monoclinic hafnium oxide (space group #14), pair made of substitutional Sn on the Hf site and substitutional N on the O site, charge 0, spin 1/2, on the O site with 3 Hf at a mean 2.08 Å, about C1 symmetry, nucleus: O with 3 Hf at 2.03 to 2.14 Å, 2.87 Å from the atom with the most spin / PBEsol on HSE06 geometries (remark: this charge is never the stable one) / ¹⁷O isotropic hyperfine coupling constant: -5.62 MHz / anisotropic ¹⁷O hyperfine coupling constant b (A∥ = a + 2b): -6.00 MHz / e²qQ/h for ¹⁷O: -0.71 MHz / Voronoi spin population of the atom: 0.038 electrons
alpha-alumina (space group #167), substitutional Pd on the Al site, charge -2, spin 1/2, about C1 symmetry, nucleus: O with 3 Al at 1.75 to 1.87 Å and 1 Pd at 2.13 Å, 2.13 Å from the atom with the most spin / r²SCAN on HSE06 geometries (remark: in a test radical the isotropic part was over 25% off the all-electron value) / ¹⁷O isotropic hyperfine coupling constant: -8.62 MHz / anisotropic ¹⁷O hyperfine coupling constant b (A∥ = a + 2b): -3.80 MHz